Simulation summary

a polar o-phase (Pca21) Hf0.5Zr0.5O2 (111) layer between two grounded Ir (111) contacts (6 cation planes thick, ordered alloy, fcc Ir strained to fit the film, abrupt single-domain model, polarization counted from cubic fluorite, with 1/2 O removed and 1/2 F added for each outermost cation at its top interface, polarized toward the top interface) was studied in PBEsol with a finer k-mesh on r²SCAN+rVV10 geometries (remark: not checked against measurements; includes any change in the interface's reconstruction), where its energy change from the stoichiometric interface (relative to O2 and F2 at 0 K, uncorrected) equals -0.48 eV per O replaced.
Within PBEsol on r²SCAN+rVV10 geometries, a shorted capacitor of polar (Pca21) ZrO2 (001) between W(110) electrodes (8 cation planes thick, bcc W strained to fit the film, abrupt single-domain model, polarization counted from cubic fluorite, with 1/2 O removed and 1/2 F added for each outermost cation at its top interface, polarized toward the top interface) (remark: not checked against measurements; includes any change in the interface's reconstruction) is found to have an energy change from the stoichiometric interface (relative to O2 and F2 at 0 K, uncorrected) of 0.34 eV per O replaced.